LaYAl2 [Amm2]
functional: r2SCAN meta-GGA
formation energy per atom: -0.42 eV atom⁻¹

Cs2Sb4S7 [P2_1/c]
functional: r2SCAN+rVV10
formation energy per atom: -0.69 eV atom⁻¹

BaLaMg2Sn2 [P-3m1]
functional: r2SCAN meta-GGA
formation energy per atom: -0.64 eV atom⁻¹

Na2Np2HfS6 [C2/m]
functional: r2SCAN meta-GGA
formation energy per atom: -1.89 eV atom⁻¹

C6H4N2S3 [Cc]
functional: r2SCAN+rVV10
formation energy per atom: 0.14 eV atom⁻¹

YFeF6 [R-3]
functional: r2SCAN+U
formation energy per atom: -3.51 eV atom⁻¹

HfZr3C2Sb2 [P3m1]
functional: r2SCAN meta-GGA
formation energy per atom: -0.89 eV atom⁻¹

Ni14GaGe [P4/mmm]
functional: r2SCAN meta-GGA
formation energy per atom: -0.10 eV atom⁻¹

La4MgTi3O12 [P-1]
functional: r2SCAN+U
formation energy per atom: -3.59 eV atom⁻¹

AgSn4Te5 [I4/mmm]
functional: r2SCAN+rVV10
formation energy per atom: -0.22 eV atom⁻¹

Cr4MnGa [C2/m]
functional: r2SCAN meta-GGA
formation energy per atom: -0.03 eV atom⁻¹

LiLuP4O12 [C2/c]
functional: r2SCAN meta-GGA
formation energy per atom: -2.65 eV atom⁻¹

Ru3AlSi2 [P4/mmm]
functional: r2SCAN meta-GGA
formation energy per atom: -0.74 eV atom⁻¹

K2HgSnSb2 [P3m1]
functional: r2SCAN+rVV10
formation energy per atom: -0.39 eV atom⁻¹

Rh3Al [I4/mmm]
functional: r2SCAN meta-GGA
formation energy per atom: -0.52 eV atom⁻¹

Zn12Bi [I4/mmm]
functional: r2SCAN meta-GGA
formation energy per atom: 0.10 eV atom⁻¹

C12H7Br2N [P21]
functional: r2SCAN+rVV10
formation energy per atom: 0.02 eV atom⁻¹

Sc2ZrCo [P4/mmm]
functional: r2SCAN meta-GGA
formation energy per atom: -0.12 eV atom⁻¹

Cs5RbAu6 [Immm]
functional: r2SCAN meta-GGA
formation energy per atom: -0.35 eV atom⁻¹

B3S3Br3 [P2_1/c]
functional: r2SCAN+rVV10
formation energy per atom: -0.55 eV atom⁻¹

Nb3MoS6 [P6322]
functional: r2SCAN meta-GGA
formation energy per atom: -1.20 eV atom⁻¹

CaYbBr4 [C2/m]
functional: r2SCAN+rVV10
formation energy per atom: -2.24 eV atom⁻¹

K4U3HfS8 [R-3m]
functional: r2SCAN+rVV10
formation energy per atom: -1.74 eV atom⁻¹

TiMn6Ge6 [P6/mmm]
functional: r2SCAN meta-GGA
formation energy per atom: -0.22 eV atom⁻¹